| Compound | Symmetry | Method | Computed band gap [eV] |
|---|---|---|---|
| ordered Ba<sub>0.5</sub>Ca<sub>0.5</sub>Mg<sub>2</sub>Sb<sub>2</sub> | P2/m | GGA-PBE | 0.72 |
| K<sub>6</sub>Si<sub>2</sub>O<sub>7</sub> | P2<sub>1</sub>/c | HSE06+D3(BJ)-ATM | 5.25 |